| formula | symmetry | case | functional | remark | result | experimental value |
|---|---|---|---|---|---|---|
| Zr2Pt2AlBi | I-42d | at 600 K | r²SCAN | - | median free path (heat carriers) 60 nm; median speed (heat carriers) 2.3 km/s; median lifetime (heat carriers) 21 ps | - |
| BaCrTeO6 | C2 | - | r²SCAN | - | mean on site force constant (Ba) 83 N/m; mean on site force constant (Cr) 432 N/m; mean on site force constant (Te) 707 N/m; mean on site force constant (O) 227 N/m | - |
| NaYGeO4 | Pnma | at 300 K | r²SCAN | - | median free path (heat carriers) 29 nm; median speed (heat carriers) 3.0 km/s; median lifetime (heat carriers) 9.3 ps | - |
| Ba2IrO4 | I4_1/acd | - | r²SCAN | - | rms displacement at 298 K (Ba, c) 0.079 Å; rms displacement at 298 K (Ba, perpendicular to c) 0.085 Å; rms displacement at 298 K (Ir, c) 0.060 Å; rms displacement at 298 K (Ir, perpendicular to c) 0.058 Å; rms displacement at 298 K (O, c) 0.101 Å; rms displacement at 298 K (O, perpendicular to c) 0.103 Å | - |
| ZnNiF5 | C2/c | - | r²SCAN+U | - | vibrational free energy (50 K) 53 meV/atom; vibrational free energy (100 K) 51 meV/atom; vibrational free energy (200 K) 38 meV/atom; vibrational free energy (298 K) 17 meV/atom; vibrational free energy (600 K) -86 meV/atom; vibrational free energy (1000 K) -279 meV/atom | - |
| HfSn2 | P6222 | - | r²SCAN | - | plasma energy 4.7 eV; root mean square Fermi speed 0.70 ×10⁶ m/s; coupling weighted logarithmic mean phonon energy 12 meV; coupling weighted root mean square phonon energy 14 meV; lambda times mean square phonon energy 66 meV²; phonon energy below which half of lambda lies 12 meV | - |
| BaNi2S4 | P2_1/m | hole carriers | r²SCAN + SOC | The undoped crystal's own electrons and holes change the coefficient by 10 μV/K or more up to 10¹⁸ per cm³ at 600 K and up to 10²⁰ at 900 K, and the second set's often at heavier doping and lower temperature too. Those values, of which some even have their sign reversed, hang on the gap, and on giving electrons and holes the same relaxation time. r2SCAN usually makes a gap too narrow. HSE06 gives these bands a gap of 1.95 eV | Seebeck coefficient at 600 K (doping 1e+18 per cm³) 520 μV/K; Seebeck coefficient at 600 K (doping 1e+19 per cm³) 540 μV/K; Seebeck coefficient at 600 K (doping 1e+20 per cm³) 345 μV/K; Seebeck coefficient at 600 K (doping 1e+21 per cm³) 154 μV/K | - |
| AgAlSiO4 | I-4 | - | r²SCAN | - | powder d 0.35 pm/V; largest d with pump and harmonic polarised alike 0.48 pm/V; Miller ratio 0.057 pm/V | - |
| ordered Mg0.8Cd0.2S | P3m1 | - | r²SCAN | - | isochoric specific heat at 298 K 0.598 J/(g K) | - |
| K2P2S6 | Immm | hole carriers | HSE06 + SOC | - | Seebeck coefficient at 900 K (doping 1e+18 per cm³) 725 μV/K; Seebeck coefficient at 900 K (doping 1e+19 per cm³) 527 μV/K; Seebeck coefficient at 900 K (doping 1e+20 per cm³) 329 μV/K; Seebeck coefficient at 900 K (doping 1e+21 per cm³) 141 μV/K | - |
| Co(VO)2(PO4)2 | P2_1/c | at 300 K | r²SCAN+U | - | frequency below which heat is carried in 100 nm grains (50%) 82 cm-1; frequency below which heat is carried in 100 nm grains (90%) 324 cm-1 | - |
| In2TeS2 | I4_1md | - | r²SCAN+rVV10 and r²SCAN | - | strongest infrared line 242 cm-1; strongest infrared line's intensity 621 km/mol; total infrared intensity 1138 km/mol; highest polar longitudinal frequency 324 cm-1 | - |
| KAlF4 | P2_1/m | electron transport | HSE06 + SOC | - | highest power factor over relaxation time (300 K) 3.1 ×10¹⁰ W/(m K² s); highest power factor over relaxation time (600 K) 8.8 ×10¹⁰ W/(m K² s); highest power factor over relaxation time (900 K) 16 ×10¹⁰ W/(m K² s) | - |
| Ba8V7O22 | C2/m | - | r²SCAN+U | - | highest phonon frequency 917 cm-1; mean phonon frequency 315 cm-1; Debye temperature of the mean phonon frequency 604 K; widest phonon gap 28 cm-1; zero point energy 58.5 meV/atom; isochoric specific heat at 298 K 0.409 J/(g K) | - |
| H-type La2Si2O7 | P-1 | - | r²SCAN | - | vibrational free energy (50 K) 80 meV/atom; vibrational free energy (100 K) 78 meV/atom; vibrational free energy (200 K) 69 meV/atom; vibrational free energy (298 K) 53 meV/atom; vibrational free energy (600 K) -29 meV/atom; vibrational free energy (1000 K) -191 meV/atom | - |
| AlVO4 | I-4 | - | HSE | - | electronic permittivity 2.39; refractive index 1.55; birefringence 0.002; reflectance below the gap 0.046; electronic polarisability 9.24 Å³ per formula unit | - |
| double perovskite Ca2GaTaO6 | - | at 300 K | r²SCAN | - | cubic forces at classical thermal displacements percent of harmonic 14; four phonon percent of heat carrying phonons scattering 6; tunnelling percent of conductivity 11 | - |
| α-BeCl2 | Ibam | - | r²SCAN+rVV10 | - | energy above hull 16 meV/atom; cohesive energy 3.86 eV/atom; density 2.04 g/cm³ | density = 1.899 g/cm³ (α' (metastable, orthorhombic body-centred, SiS2 type)); BeCl2 (phase not stated): cohesive energy = 1058.1 kJ/mol (298 K, standard enthalpy of atomisation) |
| ZnAu2F8 | P2_1/c | electron transport | r²SCAN + SOC | - | Seebeck coefficient at 900 K (doping 1e+18 per cm³) -777 μV/K; Seebeck coefficient at 900 K (doping 1e+19 per cm³) -579 μV/K; Seebeck coefficient at 900 K (doping 1e+20 per cm³) -380 μV/K; Seebeck coefficient at 900 K (doping 1e+21 per cm³) -182 μV/K | - |
| costibite CoSbS | - | hole carriers | HSE06 + SOC | - | highest power factor over relaxation time (300 K) 6.3 ×10¹⁰ W/(m K² s); highest power factor over relaxation time (600 K) 18 ×10¹⁰ W/(m K² s); highest power factor over relaxation time (900 K) 30 ×10¹⁰ W/(m K² s) | - |
| ordered Mg0.25Hg0.75Te | P-43m | - | r²SCAN+rVV10 and r²SCAN | - | mean electronic permittivity 10.69 | - |
| ZrSiTe | P4/nmm | - | PBEsol + SOC | - | plasma energy 1.8 eV; root mean square Fermi speed 0.52 ×10⁶ m/s; coupling weighted logarithmic mean phonon energy 19 meV; coupling weighted root mean square phonon energy 26 meV; lambda times mean square phonon energy 64 meV²; phonon energy below which half of lambda lies 26 meV | - |
| Cu3VSeS3 | R3m | - | r²SCAN | - | largest Pockels coefficient 0.51 pm/V; largest n3r 9.66 pm/V; largest n3r over the permittivity along the field 1.30 pm/V | - |
| FeB | Cmcm | B(1s) photoemission peak, reference: ZrB2, in space group 191 | r²SCAN | - | binding energy from the Fermi level 188.09 eV; binding energy shift 0.19 eV; initial state part of the shift 0.43 eV; screening part of the shift -0.24 eV | - |